At the r2SCAN with semicore states level, an O atom (bonded to 1 In and 2 Ga at 1.83 to 2.06 Å) in In-Ga-O in the amorphous phase (In:Ga at. ratio 1:2) (defect-free, quenched sample 8) (remark: such values missed their lab check; a learned potential made the glass) shows an oxygen-17 quadrupolar coupling C_Q of 5.30 MHz.
According to LAK on r2SCAN geometries, an O atom (bonded to 3 In and 1 Ga at 1.92 to 2.34 Å) in amorphous In-Ga-Zn oxide (In:Ga:Zn = 4:1:1) (defect-free, quenched sample 6) (remark: such values missed their lab check; a learned potential made the glass; the sign means little, as η is near 1) has an oxygen-17 quadrupolar coupling C_Q of -1.72 MHz.
At the LAK on r2SCAN geometries level, an O atom (bonded to 2 Ga and 1 Zn at 1.82 to 1.91 Å) in Ga-Zn-O in the amorphous phase (Ga:Zn at. ratio 5:1) (defect-free, quenched sample 5) (remark: such values missed their lab check; a learned potential made the glass) shows an oxygen-17 quadrupolar coupling C_Q of 4.93 MHz.
According to HSE06 on r2SCAN geometries, an O atom (bonded to 2 Ga and 1 Zn; to 2 Ga and 2 Zn without the defect; 2.67 Å from the defect) at an O vacancy holding two H (charge 0; as two H on metals; the missing O was bonded to 2 Ga and 1 Zn; nearest metals Ga at 1.7 Å, Zn at 2.6 Å, Ga at 2.6 Å, Ga at 3.1 Å and Ga at 3.1 Å) in amorphous phase of In-Ga-Zn-O with 1:2:1 cation stoichiometry (remark: such values missed their lab check; a learned potential made the glass; includes a lasting rearrangement of the glass) has an oxygen-17 quadrupolar coupling C_Q of -4.38 MHz.
At the LAK on r2SCAN geometries level, an O atom (bonded to 2 Ga; 3.19 Å from the defect) at interstitial H (charge -1; as a hydroxyl; nearest metals Ga at 2.3 Å, Ga at 2.5 Å, Ga at 2.6 Å, Ga at 2.7 Å and Ga at 2.7 Å) in In-Ga-O in the amorphous phase (In:Ga at. ratio 1:5) (remark: such values missed their lab check; a learned potential made the glass; metals trap two of the electrons, and in HSE06 such forms are almost never as stable as charge +1; includes a lasting rearrangement of the glass) shows an oxygen-17 quadrupolar coupling C_Q of 5.45 MHz.
At the LAK on r2SCAN geometries level, an O atom (bonded to 2 Ga and 1 Zn; to 1 Ga and 3 Zn without the defect; 2.83 Å from the defect) at interstitial H (charge -1; as H on metal; nearest metals Ga at 1.5 Å, Ga at 2.7 Å, Ga at 2.8 Å, Ga at 3.2 Å and Zn at 3.3 Å) in low-density a-InGaZnO$_{4}$ model with ρ = 5.53 g·cm⁻³ (remark: such values missed their lab check; a learned potential made the glass; usually not the lowest form at this charge; includes a lasting rearrangement of the glass) shows an oxygen-17 quadrupolar coupling C_Q of 2.88 MHz.
According to r2SCAN meta-GGA, an O atom (bonded to 4 In; 2.90 Å from the defect) at an O vacancy holding one H (charge +1; as H on metal; the missing O was bonded to 3 In; nearest metals In at 2.0 Å, In at 2.3 Å, In at 3.4 Å, In at 3.6 Å and In at 3.8 Å) in In-Zn-O in the amorphous phase (In:Zn at. ratio 2:1) (remark: such values missed their lab check; a learned potential made the glass) has an oxygen-17 quadrupolar coupling C_Q of 2.95 MHz and a η (EFG) of 0.68.
At the LAK on r2SCAN geometries level, an O atom (bonded to 2 In and 1 Ga; 2.56 Å from the defect) at an O vacancy (charge +2; the missing O was bonded to 3 In and 1 Ga; nearest metals Ga at 2.0 Å, In at 2.3 Å, In at 2.7 Å, In at 2.8 Å and In at 3.1 Å) in In-Ga-O in the amorphous phase (In:Ga at. ratio 3:1) (remark: such values missed their lab check; a learned potential made the glass) shows an oxygen-17 quadrupolar coupling C_Q of 5.58 MHz.
According to LAK on r2SCAN geometries, an O atom (bonded to 2 Ga and 1 Zn; 3.99 Å from the defect) at an O vacancy with one H 2.6 Å away (charge -1; as H on metal; the missing O was bonded to 1 In and 2 Ga; the metals nearest to the vacant site are Ga at 1.4 Å, In at 1.9 Å, Ga at 2.1 Å, Zn at 3.1 Å and Ga at 3.4 Å) in amorphous In-Ga-Zn oxide (In:Ga:Zn = 1:4:1) (remark: such values missed their lab check; a learned potential made the glass; metals trap two of the electrons, and in HSE06 such forms are almost never as stable as charge +1) has an oxygen-17 quadrupolar coupling C_Q of 5.26 MHz.
At the r2SCAN meta-GGA level, an O atom (bonded to 3 In; 3.41 Å from the defect) at an O vacancy holding one H (charge -1; as H on metal; the missing O was bonded to 2 In and 2 Zn; nearest metals Zn at 1.8 Å, Zn at 1.9 Å, In at 2.4 Å, In at 3.1 Å and Zn at 3.5 Å) in amorphous phase of In-Ga-Zn-O with 2:1:3 cation stoichiometry (remark: such values missed their lab check; a learned potential made the glass; the structure isn't a minimum in HSE06; it may ionize in a larger cell; metals trap two of the electrons, and in HSE06 such forms are almost never as stable as charge +1) shows an oxygen-17 quadrupolar coupling C_Q of 4.60 MHz and a η (EFG) of 0.60.
At the r2SCAN meta-GGA level, an O atom (bonded to 3 In and 1 Zn; to 3 In and 2 Zn without the defect; 2.93 Å from the defect) at an O vacancy (charge +2; the missing O was bonded to 1 In and 3 Zn; nearest metals Zn at 2.2 Å, Zn at 2.4 Å, Zn at 2.4 Å, In at 2.6 Å and Zn at 3.1 Å) in In-Zn-O in the amorphous phase (In:Zn at. ratio 1:3) (remark: such values missed their lab check; a learned potential made the glass) shows an oxygen-17 quadrupolar coupling C_Q of -1.52 MHz and a η (EFG) of 0.63.
According to LAK on r2SCAN geometries, an O atom (bonded to 4 In; 2.46 Å from the defect) at an O vacancy with one H 3.4 Å away (charge -1; as H on metal; the missing O was bonded to 3 In and 1 Zn; the metals nearest to the vacant site are Zn at 1.6 Å, In at 1.9 Å, In at 1.9 Å, In at 2.8 Å and In at 3.4 Å) in amorphous In-Zn oxide (In:Zn = 1:1) (remark: such values missed their lab check; a learned potential made the glass; it may ionize in a larger cell; metals trap two of the electrons, and in HSE06 such forms are almost never as stable as charge +1) has an oxygen-17 quadrupolar coupling C_Q of 2.27 MHz.
At the LAK on r2SCAN geometries level, an O atom (bonded to 2 In and 1 Ga; 3.73 Å from the defect) at interstitial H (charge +1; as a hydroxyl; nearest metals In at 2.6 Å, In at 2.6 Å, Zn at 2.7 Å, In at 2.8 Å and In at 3.3 Å) in amorphous In-Ga-Zn oxide (In:Ga:Zn = 10:1:1) (remark: such values missed their lab check; a learned potential made the glass) shows an oxygen-17 quadrupolar coupling C_Q of 3.91 MHz.
At the r2SCAN with semicore states level, an O atom (bonded to 2 In and 1 Ga at 1.82 to 2.13 Å) in amorphous phase of In-Ga-Zn-O with 3:1:1 cation stoichiometry (defect-free, quenched sample 6) (remark: such values missed their lab check; a learned potential made the glass) shows an oxygen-17 quadrupolar coupling C_Q of 5.95 MHz.
At the LAK on r2SCAN geometries level, an O atom (bonded to 4 In at 2.10 to 2.33 Å) (the higher in coupling of 2 such) in amorphous In$_{2}$O$_{3}$ (defect-free, quenched sample 5) (remark: such values missed their lab check; a learned potential made the glass) shows an oxygen-17 quadrupolar coupling C_Q of 1.76 MHz.
According to r2SCAN with semicore states, an O atom (bonded to 2 Ga and 1 Zn at 1.82 to 1.93 Å) in Ga-Zn-O in the amorphous phase (Ga:Zn at. ratio 2:1) (defect-free, quenched sample 8) (remark: such values missed their lab check; a learned potential made the glass) has an oxygen-17 quadrupolar coupling C_Q of 4.06 MHz.
At the r2SCAN meta-GGA level, an O atom (bonded to 2 In and 3 Zn; 3.84 Å from the defect) at an O vacancy holding one H (charge -1; as H on metal; the missing O was bonded to 2 In and 2 Zn; nearest metals Zn at 1.8 Å, In at 2.3 Å, In at 2.4 Å, Zn at 2.7 Å and Zn at 3.6 Å) in amorphous In-Zn oxide (In:Zn = 1:5) (remark: such values missed their lab check; a learned potential made the glass; it may ionize in a larger cell; metals trap two of the electrons, and in HSE06 such forms are almost never as stable as charge +1) shows an oxygen-17 quadrupolar coupling C_Q of 1.55 MHz and a η (EFG) of 0.76.
At the HSE06 on r2SCAN geometries level, an O atom (bonded to 3 In and 1 Ga; 3.30 Å from the defect) at an O vacancy holding two H (charge +2; as one H on metal and a hydroxyl; the missing O was bonded to 2 In and 2 Ga; nearest metals Ga at 1.9 Å, In at 2.2 Å, In at 2.3 Å, Ga at 3.3 Å and Ga at 3.5 Å) in In-Ga-O in the amorphous phase (In:Ga at. ratio 2:1) (remark: such values missed their lab check; a learned potential made the glass) shows an oxygen-17 quadrupolar coupling C_Q of 2.86 MHz.
According to HSE06 on r2SCAN geometries, an O atom (bonded to 1 In, 1 Ga and 2 Zn; 3.97 Å from the defect) at interstitial H (charge +1; as a hydroxyl; nearest metals Ga at 2.2 Å, Ga at 2.4 Å, Zn at 2.5 Å, In at 3.0 Å and In at 3.0 Å) in amorphous phase of In-Ga-Zn-O with 3:2:1 cation stoichiometry (remark: such values missed their lab check; a learned potential made the glass; the sign means little, as η is near 1) has an oxygen-17 quadrupolar coupling C_Q of 1.50 MHz.
At the HSE06 on r2SCAN geometries level, an O atom (bonded to 4 Zn; 3.21 Å from the defect) at an O vacancy holding one H (charge -1; as H on metal; the missing O was bonded to 1 Ga and 2 Zn; nearest metals Ga at 1.5 Å, Zn at 1.5 Å, Zn at 1.9 Å, Zn at 3.1 Å and Zn at 3.2 Å) in Ga-Zn-O in the amorphous phase (Ga:Zn at. ratio 1:5) (remark: such values missed their lab check; a learned potential made the glass; it may ionize in a larger cell; metals trap two of the electrons, and in HSE06 such forms are almost never as stable as charge +1) shows an oxygen-17 quadrupolar coupling C_Q of 1.79 MHz.
At the HSE06 on r2SCAN geometries level, an O atom (neighbours Ga at 1.85 Å (which has 5 O), Ga at 1.87 Å (4 O), Ga at 1.95 Å (5 O); 2.57 Å from the defect) at an O vacancy holding one H (charge -1; as H on metal; the missing O was bonded to 3 Ga; nearest metals Ga at 1.7 Å, Ga at 1.7 Å, Ga at 2.0 Å, Ga at 3.3 Å and Ga at 3.3 Å) in amorphous Ga2O3 (remark: such values missed their lab check; a learned potential made the glass; metals trap two of the electrons) shows an oxygen-17 quadrupolar coupling C_Q of 4.90 MHz and a η (EFG) of 0.55.
At the r2SCAN with semicore states level, an O atom (bonded to 1 In and 2 Ga at 1.88 to 2.15 Å) in amorphous In-Ga oxide (In:Ga = 1:1) (defect-free, quenched sample 6) (remark: such values missed their lab check; a learned potential made the glass) shows an oxygen-17 quadrupolar coupling C_Q of 5.66 MHz.
At the LAK on r2SCAN geometries level, an O atom (bonded to 2 In, 1 Ga and 1 Zn at 1.88 to 2.61 Å) in amorphous In-Ga-Zn oxide (In:Ga:Zn = 1:1:2) (defect-free, quenched sample 8) (remark: such values missed their lab check; a learned potential made the glass) shows an oxygen-17 quadrupolar coupling C_Q of 2.88 MHz.
At the LAK on r2SCAN geometries level, an O atom (bonded to 2 In and 2 Zn; 3.06 Å from the defect) at interstitial H (charge -1; as a hydroxyl; nearest metals Ga at 2.5 Å, Zn at 2.5 Å, In at 3.0 Å, In at 3.0 Å and Ga at 3.0 Å) in amorphous phase of In-Ga-Zn-O with 1:3:6 cation stoichiometry (remark: such values missed their lab check; a learned potential made the glass; it may ionize in a larger cell; metals trap two of the electrons, and in HSE06 such forms are almost never as stable as charge +1) shows an oxygen-17 quadrupolar coupling C_Q of -2.86 MHz.
At the r2SCAN with semicore states level, an O atom (bonded to 4 In at 2.14 to 2.26 Å) in In-Zn-O in the amorphous phase (In:Zn at. ratio 5:1) (defect-free, quenched sample 6) (remark: such values missed their lab check; a learned potential made the glass) shows an oxygen-17 quadrupolar coupling C_Q of 2.52 MHz.
According to r2SCAN meta-GGA, an O atom (bonded to 1 In, 1 Ga and 2 Zn; to 1 In, 1 Ga and 1 Zn without the defect; 3.96 Å from the defect) at interstitial H (charge +1; as a hydroxyl; nearest metals Ga at 2.3 Å, In at 2.6 Å, In at 2.7 Å, In at 2.9 Å and In at 2.9 Å) in amorphous phase of In-Ga-Zn-O with 2:3:1 cation stoichiometry (remark: such values missed their lab check; a learned potential made the glass) has an oxygen-17 quadrupolar coupling C_Q of -2.37 MHz and a η (EFG) of 0.89.
According to HSE06 on r2SCAN geometries, an O atom (bonded to 1 In, 1 Ga and 2 Zn; 2.57 Å from the defect) at an O vacancy with one H 2.7 Å away (charge -1; as H on metal; the missing O was bonded to 2 In and 2 Zn; the metals nearest to the vacant site are In at 1.7 Å, Zn at 1.9 Å, In at 2.0 Å, Zn at 2.7 Å and Ga at 3.6 Å) in amorphous phase of In-Ga-Zn-O with 5:1:6 cation stoichiometry (remark: such values missed their lab check; a learned potential made the glass; it may ionize in a larger cell; metals trap two of the electrons, and in HSE06 such forms are almost never as stable as charge +1) has an oxygen-17 quadrupolar coupling C_Q of -3.99 MHz.